At the r2SCAN level, Ca2CuZn3Al4 in P-4m2 shows a size of the Cu NMR quadrupolar coupling CQ of 4.09 MHz and a position of the highest-frequency peak in the copper NQR spectrum of 2.04 MHz. According to r2SCAN+rVV10, K3TlPa2Se6 in C2/m has a zz component of the Tl electric-field-gradient tensor in its principal axis system of 10.4 ×10²¹ V/m² and a Tl-site field-gradient asymmetry parameter of 0.43. At the r2SCAN+rVV10 level, C13H14N6O3 in P-1 shows an average partial charge on carbon by Bader partitioning of 0.28 e, an average partial charge on hydrogen by Bader partitioning of 0.05 e, an average partial charge on oxygen by Bader partitioning of -1.18 e and an average partial charge on nitrogen by Bader partitioning of -0.13 e. According to r2SCAN, Ca2Pd4GeSi3 in P-4m2 has an average partial charge on calcium by Bader partitioning of 1.43 e, an average partial charge on palladium by Bader partitioning of -0.95 e, an average partial charge on germanium by Bader partitioning of 0.07 e and an average partial charge on silicon by Bader partitioning of 0.28 e. According to r2SCAN, Sr2PtSn2 in C2/m has an elastic stiffness C11 of 72.6 GPa, an elastic stiffness C12 of 32.5 GPa, an elastic stiffness C13 of 29.8 GPa, an elastic stiffness C22 of 99.2 GPa, an elastic stiffness C23 of 40.3 GPa and an elastic stiffness C33 of 86.2 GPa. According to r2SCAN, RuAl4 in Cm has a Ru 4d PDOS at EF (states/eV/Ru atom) of 0.59 and an Al 3p PDOS at EF (states/eV/Al atom) of 0.20. At the r2SCAN level, K2SrIn7 in Cmcm shows a DOS at the Fermi level of 0.24 per eV per atom. According to r2SCAN+rVV10, Cu2MgTe3 in P21/m has a wavelength of the dip in R(λ) of 460 nm and a reflectivity at the dip of 28 %. According to r2SCAN+U, Fe8SiO12 in P21/m has an electron effective mass me* along the b direction of 8.2 m0. According to r2SCAN, Ti2Co4Al3 in P-3m1 has a magnetization of 0.42 T and a spin polarisation P(EF) of 9 %. According to r2SCAN+rVV10, Ca8AsP3Br4 in R-3m has a DOS effective mass md* of the conduction band of 0.89 m0, an effective DOS Nc (T = 300 K) of 2.1e+19 cm⁻³, an E_CB2 − E_CB1 of 0.01 eV, a hole effective mass mh* of 2.0 m0, a density of states effective mass of holes of 2.9 m0 and a Nv at 300 K of 1.3e+20 cm⁻³. According to r2SCAN+rVV10, CaLa3As4 in Pm-3m has a minimum calcium–arsenic bond distance d_min of 3.07 Å and a minimum lanthanum–arsenic bond distance d_min of 3.07 Å.